reaction BH3* + F* → BH2* + HF* on Mo(321) precovered with 10.8 F per nm², cell cross-section 1.11 nm^2
functional: RPBE//rev-vdW-DF2
remark: it binds differently on the clean surface
energy of the transition state less that on the clean surface, both relative to the gas: 2.17 eV

RuCl2(CO)3(a) → RuCl2(CO)2(a) + CO(a) on chlorine-precovered ruthenium (0001) at 3.9 Cl nm⁻², cell cross-section 1.02 nm^2
functional: RPBE//rev-vdW-DF2
remark: the saddle has no imaginary mode on a rigid slab; the layer rearranges into a higher form than its reference, and a lower one may exist
energy of the transition state less that on the clean surface, both relative to the gas: 1.20 eV

bond cleavage in CH3OH* to yield CH2OH* and H* on Ir(111) with an acetylacetonate adlayer of 1.9 ligands nm⁻², 1.61 nm² cell, acac: acetylacetonate
functional: RPBE//rev-vdW-DF2
remark: the clean surface's cell may differ in width
energy of the transition state less that on the clean surface, both relative to the gas: -0.02 eV

the reaction Rh(CH2CHCH2)(CO)2* → Rh(CH2CHCH)(CO)2* + H* on Rh(211) precovered with 7.5 CO per nm², 1.07 nm² cell
functional: RPBE//rev-vdW-DF2
remark: the barrier may be too high, as the path starts above the reactants' lowest state; the layer rearranges into a higher form than its reference, and a lower one may exist; it binds differently on the clean surface
energy of the transition state less that on the clean surface, both relative to the gas: 3.67 eV